the aqueous cleavage of the Ge-Ge bond of GeH3-GeH3 (a cluster model of germanium) by HF2⁻ (3 further explicit waters, etchant at 1 mol/L, an alternative to the lowest path found, direct path with no adduct) was studied in r2SCAN-D4/SMD//B3LYP-D4 (remark: this method missed its lab check; rough, as a constrained structure stands in for a saddle; ωB97M-V's barriers for Ge and SiGe are far above those from measured etch rates), where its ΔG‡(25 °C, largest rise from reactants or any earlier minimum) equals 149.5 kJ mol⁻¹.
the aqueous cleavage of the Ge-N bond of Ge(OH)3-NHGe(OH)3 (a cluster model of the oxidised surface of a nitride of Ge) by OH⁻ (3 further explicit waters, etchant at 1 mol/L, associative path) was studied in ωB97M-V/SMD//B3LYP-D4 (remark: this method missed its lab check), where its ΔG‡(25 °C, largest rise from reactants or any earlier minimum) equals 28.7 kJ mol⁻¹ and its lg(k/s⁻¹) per bond from Eyring theory at 25 °C and c(etchant) = 1 mol/L equals 7.8.